Calculated properties

Compound & Case & Method & Remark & Result \\
\hline
amorphous Ga-Zn oxide (Ga:Zn = 1:2) & Ga atom (with a share of the trapped electrons; neighbours O at 1.84, 1.88 and 2.14 Å; nearest metal Ga at 2.56 Å; 1.49 Å from the defect) at an O vacancy holding one H (charge -1; as H on metal; the missing O was bonded to 3 Ga; nearest metals Ga at 1.5 Å, Ga at 1.9 Å, Ga at 2.0 Å, Zn at 2.5 Å and Zn at 3.4 Å) & HSE06 on r²SCAN geometries & such values missed their lab check; a learned potential made the glass; it may ionize in a larger cell; metals trap two of the electrons, and in HSE06 such forms are almost never as stable as charge +1 & ⁷¹Ga quadrupolar coupling constant C_Q 38.5 MHz; quadrupole asymmetry parameter η 0.60 \\
amorphous In-Ga mixed oxide with a molar In-to-Ga ratio of 1:5 & Ga atom (bonded to 5 O at 1.81 to 2.27 Å), undefected host, quenched structure no. 5 & HSE06 on r²SCAN geometries & such values missed their lab check; a learned potential made the glass & ⁷¹Ga quadrupolar coupling constant C_Q 24.3 MHz \\
amorphous Ga-Zn mixed oxide with a molar Ga-to-Zn ratio of 5:1 & Ga atom (bonded to 4 O at 1.80 to 1.89 Å) (the lower in coupling of 2 such), undefected host, quenched structure no. 4 & HSE06 on r²SCAN geometries & such values missed their lab check; a learned potential made the glass & ⁷¹Ga quadrupolar coupling constant C_Q 13.9 MHz \\
non-crystalline In–Ga–Zn oxide with [In]:[Ga]:[Zn] = 1:4:1 & Ga atom (bonded to 4 O; 3.48 Å from the defect) (the lower in coupling of 2 such) at an O vacancy (charge +2; the missing O was bonded to 3 Ga; nearest metals Ga at 2.4 Å, Ga at 2.7 Å, Ga at 2.9 Å, Ga at 3.3 Å and Ga at 3.5 Å) & r²SCAN & such values missed their lab check; a learned potential made the glass & ⁷¹Ga quadrupolar coupling constant C_Q 19.3 MHz; quadrupole asymmetry parameter η 0.48 \\
amorphous In-Ga mixed oxide with a molar In-to-Ga ratio of 1:2 & Ga atom (bonded to 4 O at 1.83 to 1.85 Å), undefected host, quenched structure no. 6 & HSE06 on r²SCAN geometries & such values missed their lab check; a learned potential made the glass & ⁷¹Ga quadrupolar coupling constant C_Q 17.6 MHz \\
amorphous Ga-Zn mixed oxide with a molar Ga-to-Zn ratio of 2:1 & Ga atom (bonded to 4 O; to 5 O without the defect; 2.25 Å from the defect) at an O vacancy (charge +2; the missing O was bonded to 3 Ga; nearest metals Ga at 2.3 Å, Ga at 2.4 Å, Ga at 2.7 Å, Zn at 2.9 Å and Ga at 3.1 Å) & HSE06 on r²SCAN geometries & such values missed their lab check; a learned potential made the glass; includes a lasting rearrangement of the glass & ⁷¹Ga quadrupolar coupling constant C_Q -21.8 MHz \\
amorphous Ga2O3 & Ga atom (bonded to 4 O; to 5 O without the defect; 2.19 Å from the defect) at an O vacancy holding two H (charge 0; as two H on metals; the missing O was bonded to 3 Ga; nearest metals Ga at 1.9 Å, Ga at 2.2 Å, Ga at 2.6 Å, Ga at 2.7 Å and Ga at 2.9 Å) & HSE06 on r²SCAN geometries & such values missed their lab check; a learned potential made the glass & ⁷¹Ga quadrupolar coupling constant C_Q 29.1 MHz \\
non-crystalline In–Ga–Zn oxide with [In]:[Ga]:[Zn] = 2:3:1 & Ga atom (bonded to 5 O at 1.85 to 1.98 Å), undefected host, quenched structure no. 5 & HSE06 on r²SCAN geometries & such values missed their lab check; a learned potential made the glass; the sign means little, as η is near 1 & ⁷¹Ga quadrupolar coupling constant C_Q 13.1 MHz \\